Simulation summary

Compound; System; Theory; Remark; Result
Co substituting for Mo at the coincidence interface of tetragonal MoSi2(110) with Si-terminated 3C-SiC(111); one solute atom per 0.71 nm², matched at 4:9 surface cells, rotated by 0.1°, SiC strained by -2% and -2.3%; GGA-PBEsol; "the same calculation in r2SCAN missed its lab check; an idealized interface, with no sites tried inside the SiC; includes a transfer of charge that parted faces wouldn't have"; free-surface minus interface segregation energy per solute atom (Rice-Wang, negative = embrittling), with the solute on the SiC fracture surface 2.15 eV
Pd solute at the bcc Mo Σ5 (001) twist grain boundary; 1 solute atom per 0.99 nm²; RPBE; only its sign in r2SCAN was checked against measurements; effect of solute on work of separation, per solute atom, Rice-Wang (positive = cohesion-enhancing, negative = embrittling), without solute rearrangement to other surface sites -0.96 eV
Mg substituting for Al at the coincidence interface of Al-terminated θ-CuAl2(001) with two sheets of graphene; a single solute atom per 1.08 nm², 3:20 in-plane cell ratio, misoriented by 15°, graphene strained 3.5%/-0.4%; rev-vdW-DF2; "the same calculation in r2SCAN missed its lab check; an idealized interface, with no sites tried inside the graphene"; Rice–Wang ΔW_sep per solute atom (solute on the graphene fracture surface, < 0 if embrittling) 2.18 eV
Ti at the Σ5 (210)[001] symmetric tilt grain boundary in bcc W; one solute atom per 0.90 nm²; GGA-PBEsol; only its sign in r2SCAN was checked against measurements; Rice-Wang change in cleavage work per impurity atom (negative when embrittling), impurity at its minimum-energy site on either cleaved surface -0.72 eV
S impurity at the (213̄1) twin boundary of hcp Ru; 1 solute atom per 0.93 nm²; r2SCAN meta-GGA; "only its sign was checked against measurements; the host has moments that may be an artifact"; "effect of solute on work of separation, per solute atom, Rice-Wang (positive = cohesion-enhancing, negative = embrittling), without solute rearrangement to other surface sites -2.50 eV; change in ideal work of separation per area, solute remaining where cleavage leaves it -0.43 J/m2"
interstitial B at the coincidence interface of tetragonal MoSi2(110) with bcc Ta(110); A = 1.06 nm² per solute, coincidence lattice of 3:7 surface meshes, azimuthal rotation 24.7°, Ta strained by 1.4% and -3.1%; r2SCAN meta-GGA; "this method missed its lab check; an idealized interface, with no sites tried inside the Ta; the conductor would break within itself first"; "effect of solute on work of separation, per solute atom, Rice-Wang (positive = cohesion-enhancing, negative = embrittling), Ta-side fracture surface carrying the solute -0.09 eV; ΔW_sep (solute on the Ta fracture surface) -0.01 J/m2"
substitutional Ta at a Si site of the coincidence interface joining Si-terminated CoSi₂(111) to two graphene layers; a single solute atom per 1.10 nm², 3:7 in-plane cell ratio, misoriented by 10.9°, graphene strained 0.1%/0.1%; RPBE+D4; "the same calculation in r2SCAN missed its lab check; an idealized interface, with no sites tried inside the graphene"; free-surface minus interface segregation energy per solute atom (Rice-Wang, negative = embrittling), with the solute on the CoSi₂ fracture surface 0.18 eV
interstitial F at the metastable form of the coincidence interface of RuAl(110) with O-terminated α-quartz SiO2(0001); areal solute density 1/1.26 nm⁻², commensurate 10:6 surface cells, θ = 0°, ε(SiO₂) = 1.1%, -1%; r2SCAN meta-GGA; "this method missed its lab check; an idealized interface, with no sites tried inside the SiO2; the partner has distorted; the clean interface may be only metastable; may not be fully relaxed; the host has moments that may be an artifact; the interface was relaxed in a higher electronic state; the fracture surfaces are metastable; the conductor would break within itself first; the bare oxygen-rich face may have a lower form"; "free-surface minus interface segregation energy per solute atom (Rice-Wang, negative = embrittling), with the solute on the RuAl fracture surface -0.85 eV; segregation-induced change in W_sep per unit area (solute staying on the RuAl fracture surface) -0.11 J/m2"